Calculated properties

1. α-cristobalite SiO2(101) surface with 4.9 single silanol groups/nm², reaction O-InMe2* + NH2 → O-InMe(CH2)* + NH3 (hydrogen abstraction by a radical; following O-H* + InMe3 → O-InMe2* + CH4; the grafted In is bonded to one O and one OH of the surface), lateral cell size 1.63 nm²: transition-state theory on HSE06-D3(BJ)//r²SCAN+rVV10 (remark: not checked against measurements; depends by tenths of an eV on whether the radical is hydrogen-bonded; depends on whether the radical takes a hydrogen bond) base-10 log of the elementary-step rate constant, in s⁻¹, from the adsorbed initial state at 300 °C 9.0
2. clean Si(001)-(2×1) terraces separated by rebonded SB steps, reaction GeH4(g) → GeH3* + H* (dissociative adsorption) at two neighbouring rebonded atoms at a step's foot (bare Si and bare Si), lateral cell area of 4.73 nm²: transition-state theory on HSE06-D3(BJ)//r²SCAN+rVV10 (remark: r2SCAN+rVV10 missed its lab check on barriers; other bonds change too; the steps were kept buckled, though a level form with spins is lower in some methods) log10[k(400 °C)/s⁻¹], starting from the adsorbed state 9.9, log10[k(600 °C)/s⁻¹], starting from the adsorbed state 10.4, log10[k(800 °C)/s⁻¹], starting from the adsorbed state 10.7, log10[k(1000 °C)/s⁻¹], starting from the adsorbed state 10.9
3. otherwise H-terminated Si(001)-(2×1), reaction SiCl4(g) → SiCl3* + Cl* (dissociative adsorption; SiCl3 goes to the Ge atom and Cl to the Si atom) at the two atoms of one dimer (bare Si and bare Ge), lateral cell area of 2.36 nm²: transition-state theory on r²SCAN+rVV10 (remark: this method missed its lab check on barriers) log10[k(800 °C)/s⁻¹], starting from the adsorbed state 10.2, log10[k(1000 °C)/s⁻¹], starting from the adsorbed state 10.5
4. β-Si3N4(0001) with 6.0 NH2 and 6.0 NH per nm², reaction N-H* + AlMe2(OiPr) → N-AlMe(OiPr)* + CH4 (first ligand exchange), 1.50 nm² cell: transition-state theory on rev-vdW-DF2//r²SCAN+rVV10 (remark: r2SCAN+rVV10 missed its lab check on barriers) log10[k(100 °C)/s⁻¹], starting from the adsorbed state -3.3, log10[k(200 °C)/s⁻¹], starting from the adsorbed state 0.1, log10[k(300 °C)/s⁻¹], starting from the adsorbed state 2.4, log10[k(400 °C)/s⁻¹], starting from the adsorbed state 3.9